DFT results

[r²SCAN+rVV10] zinc-blende ZnS(110), with one H2S for each top Zn, a third of them split into SH and H, band of the less bonded S-H stretch of hydrogen-bonded SH2 bonded to Zn (2 modes per cell) at the reacting site before the step S-H* + MoO2Cl2 → S-MoO2Cl* + HCl, 1.2 nm² cell: d_avg of the bonds involved in the stretching mode = 1.362 Å, bond-projected interatomic force constant in Cartesian coordinates = 21.3 eV/Å², H-bond length d(H···S) = 2.55 Å
[HSE06] A-type lanthanum oxide, iron replacing lanthanum, charge +1, spin 3, about Cs symmetry, nucleus: Fe with 4 O at 1.90 to 1.92 Å, part of the defect and with the most spin (remark: transition-metal guests' couplings missed their lab check; the orbital term is left out, and may be large): isotropic component of the ⁵⁷Fe A tensor = -13.8 MHz, anisotropic ⁵⁷Fe hyperfine coupling constant b (A∥ = a + 2b) = -0.01 MHz
[rev-vdW-DF2] an adlayer of atomic F on Al-terminated D023-ZrAl3(110), 1.47 nm² cell (remark: not checked against measurements; the surface itself rearranges; may be far too high, as forms that rebuild the surface were set aside): adsorbate formation energy averaged over the layer, 14.3 nm⁻², with the chemical potential set by F2(g) = -4.49 eV, adsorbate formation energy averaged over the layer, 16.3 nm⁻², with the chemical potential set by F2(g) = -4.45 eV
[r²SCAN+rVV10 + harmonic transition-state theory on rescaled r²SCAN geometries and vibrations] NiSi2 in Fm-3m, He migration by the interstitial mechanism, on the way He takes a site of Si and pushes that atom out, under 1 bar of He, as if the solution stayed dilute and no compound formed (remark: not checked against measurements; a lower path may have been missed): log₁₀ of the permeability Φ (atoms m⁻¹ s⁻¹) at 100 °C = -53.8, log₁₀ of the permeability Φ (atoms m⁻¹ s⁻¹) at 400 °C = -22.4, log₁₀ of the permeability Φ (atoms m⁻¹ s⁻¹) at 800 °C = -7.8